Calculated properties

amorphous InGaZnO<sub>4</sub> with a low mass density of 5.53 g cm⁻³, In atom (bonded to 4 O; to 5 O without the defect; 2.06 Å from the defect) at an O vacancy (charge 0; the missing O was bonded to 1 In, 1 Ga and 1 Zn; nearest metals Ga at 1.5 Å, Zn at 1.7 Å, In at 2.1 Å, Ga at 2.8 Å and Ga at 3.3 Å) by LAK on r2SCAN geometries (remark: such values missed their lab check, which had only other elements; a learned potential made the glass) → ¹¹⁵In NMR quadrupolar coupling parameter C_Q 163 MHz